{"formula": "amorphous InGaZnO4 of low density (4.75 g/cm³)", "case": "In atom (bonded to 5 O; 3.78 Å from the defect) at an O vacancy holding one H (charge +1; as H on metal; the missing O was bonded to 2 In and 1 Ga; nearest metals Ga at 1.8 Å, In at 2.3 Å, In at 2.4 Å, Ga at 3.3 Å and Zn at 3.4 Å)", "xc": "r2SCAN", "remark": "not checked against measurements; a learned potential made the glass; without the cell's charged background, about 0.2 eV higher per unit of positive charge; with the core hole its sign may differ", "In 1s binding energy shift without final-state effects, relative to the In average in the defect-free film [eV]": 0.36, "initial-state In 1s core-level binding energy shift relative to the same atom in the defect-free structure [eV]": 0.38}
{"formula": "diamond cubic silicon", "sg": "Fd-3m, #227", "case": "Tc interstitial defect, charge 0, spin 1/2, about D2d symmetry, nucleus: Si with 4 Si at 2.36 Å, 6.08 Å from the atom with the most spin, mean of 8 alike", "xc": "PBEsol on HSE06 geometries", "remark": "not a gapped ground state in this method; sensitive to the k-mesh; the isotropic part lacks core polarization", "²⁹Si Fermi contact term [MHz]": -5.59, "silicon-29 dipolar hyperfine coupling constant (A∥ − A_iso)/2 [MHz]": -0.48}
{"formula": "gaseous InHI⁻", "case": "singlet, anion of: hydridoiodoindium", "xc": "ωB97X-D3(BJ)", "ω_1 (harmonic, 3 modes in ascending order) [1/cm]": 135, "ω_2 (harmonic, 3 modes in ascending order) [1/cm]": 469, "ω_3 (harmonic, 3 modes in ascending order) [1/cm]": 1299}
{"formula": "gas-phase reaction LaH3 + NH3 → LaH2(NH2) + H2", "xc": "r²SCAN-D4//PBE0-D3(BJ)", "remark": "not checked against measurements", "reaction enthalpy at 298 K [kJ/mol]": -111.5}
{"formula": "rutile TiO2 supercell (8 formula units) with 1 Mg and 2 Sb substituting for Ti atoms", "case": "lowest-energy configuration found, zero stress, space group Imm2", "xc": "r²SCAN+rVV10", "remark": "not checked against measurements", "fractional contribution of oxygen to the valence band edge": 0.99, "Ti-projected weight of the conduction band edge": 0.82, "O-projected weight of the conduction band edge": 0.11, "Sb-projected weight of the conduction band edge": 0.06}
{"formula": "homogeneous gas-phase protolytic reaction between SiH3N(CH3)2 and N2H4 producing SiH3NHNH2 and HN(CH3)2", "xc": "ωB97M-V//ωB97X-D3(BJ)", "enthalpy of reaction at 298 K [kJ/mol]": 1.4, "reaction free energy ΔG at 100 °C and 1 bar [kJ/mol]": -1.9, "reaction free energy ΔG at 200 °C and 1 bar [kJ/mol]": -3.0, "reaction free energy ΔG at 300 °C and 1 bar [kJ/mol]": -4.1, "reaction free energy ΔG at 400 °C and 1 bar [kJ/mol]": -5.3}
{"formula": "Ni(acac)2 adsorbed on Ni/Si-terminated NiSi(111) precovered with 2.6 Si per nm²", "case": "1.54 nm² cell, acac: acetylacetonate", "xc": "rev-vdW-DF2", "total net Bader charge summed over the adsorbate atoms [e]": -2.14, "adsorbate-induced work function change [eV]": -1.27, "highest adsorbate normal-mode frequency (harmonic approximation) [1/cm]": 3096}
{"formula": "clean (110) surface of molybdenum", "case": "C atom (bonded to 3 H and N; one of 8 alike) of intact adsorbed Ti(NMe2)4, coverage = 0.89/nm2", "xc": "r²SCAN on r²SCAN+rVV10 geometries", "Bader charge on C in the ground state [e]": 0.32, "peak-to-peak variation of the initial-state carbon 1s shift among like atoms [eV]": 0.50}
{"formula": "fluorinated bixbyite In2O3(111), with 3.4 bridging F per nm², after adsorbing 4.5 HF per nm²", "case": "1.78 nm² cell", "xc": "rev-vdW-DF2//r²SCAN+rVV10", "remark": "a rebuilt layer, which a real surface needn't reach", "change in the vacuum level from the unmodified surface, with potentials aligned deep in the slab [eV]": 0.42}
{"formula": "reaction Ru(cymene)(chd)* → Ru(cyclo[C(CH(CH2)(CH3))CHCHC(CH3)CHCH])(chd)* + H* on Ru(10-15)", "case": "chd: 1,3-cyclohexadiene, cymene: p-cymene", "xc": "r²SCAN+rVV10//rev-vdW-DF2", "remark": "the same calculation in rev-vdW-DF2 missed its lab check", "transition-state energy relative to the adsorbed reactant [eV]": 0.65, "transition-state energy referenced to the vapor-phase reactant [eV]": -5.75}
{"formula": "orthorhombic CaIrSn2", "sg": "Cmcm, #63", "case": "r2SCAN-relaxed structure, a < c < b", "xc": "PBEsol", "a-axis ρ₀λ figure of merit in the constant-mean-free-path approximation [×10⁻¹⁶ Ω m²]": 15.6, "b-axis ρ₀λ figure of merit in the constant-mean-free-path approximation [×10⁻¹⁶ Ω m²]": 27.5, "ρλ along the c axis at constant λ [×10⁻¹⁶ Ω m²]": 19.8, "ρλ (constant λ, from direction-averaged σ) [×10⁻¹⁶ Ω m²]": 19.9}
{"formula": "anatase polymorph of TiO2 doped substitutionally with 1 N (for O) and interstitially with 1 H per 16 formula units", "case": "lowest arrangement found, stress-free, space group Pm, the ideal anatase cell's axes a ≤ b, single domain at 0 K and fixed strain", "xc": "LDA", "remark": "the same calculation in r2SCAN+rVV10 missed its lab check", "Tr(ε_static)/3": 43.3, "static ε_r (E ∥ a)": 50.0, "static dielectric constant along b": 52.6, "static dielectric constant along c": 27.4}
{"formula": "cubic ruthenium aluminide (RuAl)", "sg": "Pm-3m, #221", "case": "isolated 0.84 nm thick (110) slab, 4-atomic-layer film with current flowing along [1-10] at 300 K", "xc": "PBEsol + non-self-consistent spin-orbit coupling on rescaled r²SCAN geometries", "remark": "not checked against measurements; functionals differ widely on its moments", "width-normalized ballistic conductance at ΔE_F = -0.2 eV [G₀/nm]": 9.24, "width-normalized ballistic conductance at ΔE_F = -0.1 eV [G₀/nm]": 9.33, "width-normalized ballistic conductance at ΔE_F = +0.1 eV [G₀/nm]": 7.88, "width-normalized ballistic conductance at ΔE_F = +0.2 eV [G₀/nm]": 7.07}
{"formula": "the gas-phase reaction Y(vinyl)3 → YH(vinyl)2 + C2H2", "xc": "PBE0-D3(BJ)", "remark": "not checked against measurements", "reaction enthalpy at 298 K [kJ/mol]": 210.0, "entropy of reaction at 298 K and 1 bar [J/(mol K)]": 137}
{"formula": "monoclinic (P21/c) Hf0.5Zr0.5O2 with La on 3.12% of the cation sites and F on 1.56% of the anion sites", "case": "stress-free, one quasi-random Zr16Hf15LaO63F cell", "xc": "r²SCAN+rVV10", "monoclinic β angle [°]": 98.9, "volume per cation [Å^3]": 35.03}
{"formula": "substitutional F at the Al site 5.5 Å below the Al-terminated γ-TiAl(110) surface", "case": "Miller indices refer to the four-atom cell, F relaxes away from the lattice site", "xc": "rev-vdW-DF2", "height of F relative to the top atomic plane of the clean surface [Å]": -5.54, "F off-centering distance [Å]": 1.21, "F–Ti nearest-neighbour distance [Å]": 2.15, "F Bader charge [e]": -0.86, "greatest distance moved by a host atom [Å]": 0.09}